Computed values

compound  case  functional  remark  quadrupole coupling C_Q of ¹¹⁵In [MHz]
amorphous form of InGaZnO₄  In atom (bonded to 5 O; 3.48 Å from the defect) at interstitial H (charge -1; as a hydroxyl; nearest metals Zn at 2.4 Å, Zn at 2.5 Å, In at 2.6 Å, Zn at 3.0 Å and Ga at 3.4 Å)  HSE06 on r2SCAN geometries  such values missed their lab check, which had only other elements; a learned potential made the glass; metals trap two of the electrons, and in HSE06 such forms are almost never as stable as charge +1  216